LaLu2NiAl3Ge2 in Amm2 by v2-sregTM => density of states within about 0.4 eV of the Fermi level 0.441 states/eV per atom